Simulation summary

HSE06 + SOC gives the InAs0.375P0.0625Sb0.5625–In0.1875Ga0.8125Sb heterointerface (substrate: In0.375Ga0.625Sb(001)) a conduction band offset ΔEc (positive if lower in the first layer) of 0.350 eV, a valence band offset ΔEv (positive if lower in the second layer) of -0.209 eV, a theoretical band gap of the first layer of 0.0679 eV and a theoretical band gap of the second layer of 0.209 eV.
HSE06 + SOC predicts that the Zn0.1875Cd0.8125Se–Zn0.3125Cd0.25Mg0.4375Se heterointerface (substrate: InP(001)) has a conduction band offset ΔEc (positive if lower in the first layer) of 0.625 eV, a valence band offset ΔEv (positive if lower in the second layer) of 0.396 eV, a theoretical band gap of the first layer of 1.46 eV and a theoretical band gap of the second layer of 2.48 eV.
HSE06 + SOC gives the Al0.1875Ga0.8125As–In0.4375Al0.1875Ga0.375As heterointerface (substrate: GaAs(001)) a conduction band offset ΔEc (positive if lower in the first layer) of -0.301 eV, a valence band offset ΔEv (positive if lower in the second layer) of -0.159 eV, a theoretical band gap of the first layer of 1.53 eV and a theoretical band gap of the second layer of 1.07 eV.
HSE06 + SOC gives the In0.5Ga0.5P–In0.375Al0.625As heterointerface (substrate: GaAs(001)) a conduction band offset ΔEc (positive if lower in the first layer) of 0.0635 eV, a valence band offset ΔEv (positive if lower in the second layer) of -0.289 eV, a theoretical band gap of the first layer of 1.94 eV and a theoretical band gap of the second layer of 1.72 eV.